DFT results

BeO [P63mc], wurtzite structure, in tension along [2-1-10], other stresses relaxed
functional: DFT-PBEsol
remark: not checked against measurements; in r2SCAN an instability sets in before the peak
engineering tensile strain at the peak stress: 27.5 %

breaking of the Si-N bond in a cluster model of SiCN, SiF₃-NHSi(CH₃)₃, on reaction with F⁻ in the aqueous phase, associative attack at 1 molar etchant, with 3 more water molecules included explicitly
functional: ωB97M-V/SMD//B3LYP-D4
remark: this method missed its lab check
Gibbs energy of the third intermediate relative to the separated reactants (adduct, 25 °C): -48.4 kJ/mol
Gibbs energy of the fourth transition state relative to the separated reactants (Si-N breaks, 25 °C): -21.5 kJ/mol
Gibbs energy of the product complex relative to the separated reactants (25 °C): -42.1 kJ/mol

c-boron nitride, H–vacancy complex (Hᵢ–Vac_N), defect charge +1, pseudo-C_3v configuration
functional: RPBE at r²SCAN's lattice
bond length H-B (at the defect): 1.226 Å

the aqueous cleavage of the Ge-Si bond of Ge(OH)F2-SiH3 (a cluster model of SiGe) by OH⁻, 3 further explicit waters, etchant at 1 mol/L, associative path
functional: LC-ωPBE-D3(BJ)/SMD//B3LYP-D4
remark: this method missed its lab check; ωB97M-V's barriers for Ge and SiGe are far above those from measured etch rates
Gibbs energy barrier at 25 °C (largest rise from the reactants or any minimum reached first): 159.0 kJ/mol
log10 of the Eyring rate per bond in s⁻¹ (25 °C, 1 mol/L of etchant): -15.1

alpha-aluminum oxide [R3̄c, #167], La–Ge complex (LaAl–GeAl), charge +2, spin 1/2, about C1 symmetry, nucleus: Al with 6 O at 1.78 to 2.24 Å, 2.24 Å from the atom with the most spin
functional: PBEsol on HSE06 geometries
remark: the isotropic part lacks core polarization
isotropic ²⁷Al hyperfine coupling a: -11.9 MHz
axial ²⁷Al hyperfine coupling b (A∥ = a + 2b): -0.53 MHz

α-quartz SiO2 [P3221], Os on Si's site, charge -1, spin 3/2, about C2 symmetry, nucleus: Si with 4 O at 1.60 to 1.62 Å, 3.03 Å from the atom with the most spin, mean of 2 alike
functional: r²SCAN on HSE06 geometries
net spin on the atom (in its Voronoi cell): 0.008 electrons

reaction Ni(CH3NC(CH3)NCH2)(Me-amd)* → Ni(Me-amd)* + CH3NC(CH3)NCH2* on Ni/Si-terminated NiSi(010) (axes b < a < c), Me-amd: N,N'-dimethylacetamidinate
functional: r²SCAN+rVV10//rev-vdW-DF2
remark: the same calculation in rev-vdW-DF2 missed its lab check; the surface itself rearranges; the path may rise further; only an estimate, as no saddle converged; the top lies below the separated reactants or products
activation barrier from the adsorbed reactant: -0.01 eV

reaction 3 Pt(s) + Al(CH3)3(g) → Pt3Al(s) + 3/4 C(s) + 9/4 CH4(g)
functional: r²SCAN+rVV10//rev-vdW-DF2
remark: this method missed its lab check, putting depositions too far uphill
electronic reaction energy: -4.21 eV
reaction free energy with each gas at 1 bar (200 °C): -4.54 eV
reaction free energy with each gas at 1 bar (300 °C): -4.61 eV
reaction free energy with each gas at 1 bar (400 °C): -4.67 eV

N_O near the a-SiO₂/a-InGaZnO₄ interface, d = 0.3 Å from interface 1 into a-SiO₂, first shell 1 In / 1 Si / 1 Zn
functional: hybrid DFT (HSE06)
remark: one site in one model; a metastable level; a nearby site is lower; a lower state of another sort isn't counted; includes a wider rearrangement of the stack; not converged with the cell's size; an unsure charge correction; its depth differs with its charge; this method missed its lab check; includes rebonding
mass-weighted displacement ΔQ between the charge states (+4/+3): 28.5 amu^½ Å

Si₃N₄-covered Si(001), Si atom (bonded to 1 H at 1.50 Å and 3 N at 1.67 to 1.74 Å; bonded to the added H; 1.8 Å into the amorphous Si3N4 from the interface) at an N vacancy with added H (charge 0; 0.3 Å into the amorphous Si3N4 from the interface) in a stack
functional: r²SCAN ΔSCF on HSE06 geometries
remark: atoms' shifts narrowly missed their lab check; one small model of the interface; atoms move off their sites; the frozen core made Si's shifts 12% too large in test molecules
core-level Si 2p binding-energy shift (relative to the same atom without the defect): -0.58 eV

FeF3(01-12) at its fivefold site, reaction Fe* + 3 F* + 2 SiCl4(g) → Fe vacancy + FeFCl2(g) + 2 SiFCl3(g) at a top Fe atom (originally bonded to 5 F), 1.33 nm² cell
functional: ωB97M-V//r²SCAN+rVV10
remark: r2SCAN+rVV10 missed its lab check on which materials etch
overall reaction energy per atom removed: 3.31 eV

hydroxylated wurtzite ZnO(0001), with 5.6 bridging OH per nm², surface Zn atom (bonded to 4 O; 1.3 Å below the adsorbate-free surface's top heavy atom; one of 2 alike) beside the adsorbed product of the step OH* + H2S → SH* + H2O, coverage 0.92 per nm²
functional: r²SCAN ΔSCF on r²SCAN+rVV10 geometries
remark: its lab check passed, but had no case like this; the slab has an unscreened polarization field; the slab's own field lowers the top's lines by roughly 0.2 eV against the substrate's; its calibration, in a metal, may not carry over; the product may have lower forms
core-level Zn 2p3/2 binding energy (from the vacuum level of the adsorbate-free surface, calibrated to one measured line): 1024.70 eV